First-principles data

CoTa4Si (P4/mcc) was studied in r2SCAN meta-GGA, where its incompressibility equals 228 GPa.
Ti2O3F2 (I4_1/amd) was studied in r2SCAN meta-GGA, where its high-frequency relative permittivity used in polaron modelling equals 4.76.
A (311)-oriented surface of HgMgCs2Br6 (Fm-3m) was studied in r2SCAN+rVV10 (remark: perhaps lowered by a distortion), where its E_surf equals 0.24 J m⁻².
orthorhombic chromium(III) vanadate (temperature: 300, mass of: Cr, mass: 27.0) was studied in Boltzmann equation in r2SCAN, with Cr's mass set to 27 (remark: without scattering by spins), where its r2SCAN lattice thermal conductivity κ_lat in the b direction at 300 K from the Boltzmann transport equation with one element's mass altered equals 28.70 W/(m K) and its lattice thermal conductivity along the c axis at 300 K (BTE, r2SCAN, one element's mass modified) equals 32.13 W/(m K).
Cu2LiSi (Fm-3m) (wavelength: 633, thickness: 10) was studied in DFT (PBEsol), where its a* equals 2, its CIELAB b* equals -25, its CIELAB chroma C*ab equals 25, its solar absorptance of a flat surface equals 31 %, its daylight transmittance at a film thickness of 10 nm equals 57 % and its width of the spectral range with hyperbolic behavior equals 0.00 eV.
In4ZnAg (P4/nbm) was studied in r2SCAN meta-GGA, where its width of the spectral range with hyperbolic behavior equals 0.00 eV, its CIELAB chroma C*ab equals 1, its CIELAB L* equals 94, its a* equals 1, its CIELAB b* equals 1 and its minimum plasma energy over polarizations equals 7.60 eV.
Sn2LiKTe3 (P6_3mc) was studied in r2SCANh, where its clamped-ion dielectric permittivity ε(∞) equals 11.40, its frequency of the softest optical mode at the Brillouin-zone center equals 20 cm⁻¹ and its highest optical phonon frequency for q → 0 including the nonanalytic term equals 355 cm⁻¹.
Al10MgCa4C10 (R3m) was studied in HSE06, without spin-orbit coupling, where its theoretical photodiode Eg equals 0.97 eV.